First-principles data

We ran transition-state theory on rev-vdW-DF2//r²SCAN+rVV10 on the reaction O-H* + HfCl4 → O-HfCl3* + HCl at a full inhibitor layer of 1,2,4-triazole (bound by triazole + OH* → C2H2N3* + H2O; 3.4 per nm²) on amorphous SiO$_2$ with 4.1 OH/nm² (lateral cell area 1.45 nm², under 10 Pa of gas) (remark: not checked against measurements; one patch of a glass that a learned potential made; the slab has a lower form; with estimated vibrations) and found that its log10(net TOF / s⁻¹) at 150 °C, without competing reactions is -15.3, its log10(net TOF / s⁻¹) at 250 °C, without competing reactions is -10.8 and its log10(net TOF / s⁻¹) at 350 °C, without competing reactions is -9.2. We ran transition-state theory on HSE06-D3(BJ)//r²SCAN+rVV10 on the reaction F* + Hf(NMe2)4 → NMe2* + HfF(NMe2)3 (Hf(NMe2)4 = tetrakis(dimethylamido)hafnium) on amorphous Si3N4 with 4.3 F and 4.3 NH per nm² (1.16 nm² cell, gas at 10 Pa) (remark: r2SCAN+rVV10 missed its lab check on sticking probabilities; its edge-sharing tetrahedra may be unusually reactive; one patch of a glass that a learned potential made; the slab has a lower form; with estimated vibrations) and found that its log10(net TOF / s⁻¹) at 150 °C, without competing reactions is -1.3, its log10(net TOF / s⁻¹) at 250 °C, without competing reactions is -2.1, its log10(net TOF / s⁻¹) at 350 °C, without competing reactions is -2.6 and its log10(net TOF / s⁻¹) at 450 °C, without competing reactions is -3.0.